{"compound": "Zn3PbSe2Te2", "space_group": "Amm2, no. 38", "method": "DFT-HSE06", "conduction-band effective mass [m₀]": 0.31}
{"compound": "Ga2B4As3Sb3", "space_group": "P3m1, no. 156", "method": "DFT-r2SCAN", "conduction-band effective mass [m₀]": 0.16}
{"compound": "Na2KP", "space_group": "Pmmn, no. 59", "method": "TASK", "conduction-band effective mass [m₀]": 0.29}
{"compound": "Al2GaScN4", "space_group": "P4mm, no. 99", "method": "mBJ", "conduction-band effective mass [m₀]": 0.38}
{"compound": "ordered PtAs0.5P1.5", "space_group": "P2_1, no. 4", "method": "LAK", "conduction-band effective mass [m₀]": 0.19}
{"compound": "AuNaF6", "space_group": "R-3, no. 148", "method": "vdW-DF-C09", "remark": "doubtful", "conduction-band effective mass [m₀]": 2.69}
{"compound": "CsPS2", "space_group": "R-3m, no. 166", "method": "DFT-r2SCAN", "conduction-band effective mass [m₀]": 0.23}
{"compound": "HgLi4P2", "space_group": "R-3m, no. 166", "method": "GAM", "conduction-band effective mass [m₀]": 0.52}